Cd2Al2O5 (R3m) was studied in r²SCAN, where its volume per atom equals 12 A^3/atom.
Ba2InO4 (I4/mmm) was studied in r²SCAN, where its bulk modulus B0 equals 96 GPa.
CdZn15Si8O32 (P1, triclinic) was studied in r²SCANh, where its volume per atom equals 12 A^3/atom.
Bi4Te5S (C2/m, monoclinic) was studied in r²SCAN+rVV10, where its shear elastic modulus equals 18 GPa and its elastic modulus (E) equals 45 GPa.
Within r²SCAN, Ca2Ag3In5 (Cmc21) is found to have a volume per atom of 24 A^3/atom.
Ca4AuCd3 (P4/mmm) was studied in r²SCAN, where its volume per atom equals 27 A^3/atom.
Within r²SCAN, the (010) face of La2Ru (Pnma, orthorhombic) is found to have a surface energy of 0.8 J/m2.
Ga4ZrO8 (C2/m, monoclinic) was studied in HSE06, where its magnetization M equals 0.0 Bohr magnetons per atom.